DFT results

We ran LDA on a two-dimensional structure of S$_{2}$SeTi$_{2}$ [P$\bar{3}$m1, #164] (1L) and found that its E$_{vac}$ − E$_{F}$ is 4.9 eV.